Computed values

We ran BLYP on ordered MgS0.25Se0.5Te0.25 in Cm, monoclinic and found that its electron effective mass m* is 0.20 m₀.

We ran DFT-r2SCAN on GaNbO4 in P21/c and found that its mean distance between the gallium site and the 6 closest atoms is 2.017 angstrom.

We ran DFT (LDA) on Ga4PAs3 in Pc and found that its volume is 21.5 Å³/atom.

When Ag3Li3Sn2 intermetallic in Pmm2, orthorhombic (on the lattice of Ag3Zn3Sn2) is calculated with PBE+SOC (remark: doubtful), the DOS near EF (about ±0.2 eV) is 0.346 states/eV per atom.

We ran DFT (LDA) on Sc2GaP3 in P-6m2 and found that its DOS near EF (about ±0.2 eV) is 0.245 states/eV per atom.

We ran SevenNet-l3i5 (machine-learned potential) on the ruthenium nickel germanide RuNi2Ge in Fm-3m, cubic and found that its C11 is 171.8 GPa, its C12 is 224.9 GPa and its C44 is 3.25 GPa.

When CuBS2 in R3m, rhombohedral is calculated with DFT-PBE, the volume is 14.9 Å³/atom.

When Ba2GaSbS6 in Fm-3m, cubic is calculated with PET-OMat-S (machine-learned potential), the polycrystalline shear modulus in the Voigt-Reuss-Hill approximation is 24.61 GPa, the E_Hill is 64.44 GPa, the C11 is 90.29 GPa, the C12 is 39.29 GPa and the C44 is 24.03 GPa.

When ordered GeZr0.5Hf0.5O3 in P4/mmm, tetragonal is calculated with DFT-PBEsol (remark: doubtful), the hole eff. mass (directional harmonic avg.) is 1.605 m₀.

When TiTaAl2 intermetallic in Pmmm, orthorhombic is calculated with DFT-PBE, the DOS near EF (about ±0.2 eV) is 0.611 states/eV per atom and the ⟨vF⟩ is 4.224 10⁵ m/s.

When Zn2PCl in P3m1, trigonal is calculated with PBE+D3, the lowest q = 0 optical phonon frequency ν_opt (minus sign if imaginary) is 49.78 1/cm.

When the tantalum vanadium carbide Ta2V3C5 in P-6m2, hexagonal is calculated with DFT-PBEsol, the formation energy from the elements is -0.15 eV/atom.

We ran DFT-PBEsol on antifluorite lithium selenide and found that its electron effective mass m* is 0.37 m₀.

We ran rev-vdW-DF2 on the molybdenum vanadium telluride Mo3VTe8 in P-6m2, hexagonal (-3% biaxial strain in the (0001) plane) and found that its calculated energy gap is 0.00 eV.

We ran PET-OMat-S (machine-learned potential) on ZnSnAs2 in P-4m2 and found that its formation energy from the elements is -0.19 eV/atom. In the lab, ZnSnAs2 (I-42d) shows a formation enthalpy of -58.6 kJ/mol.

We ran PET-OMat-S (machine-learned potential) on the mercury tin selenide Hg4SnSe5 in I4/mmm, tetragonal and found that its volume is 25.1 Å³/atom.